1. AgGaMg2Se4 (space group Pmn21, no. 31): DFT (r2SCAN) K_0 52 GPa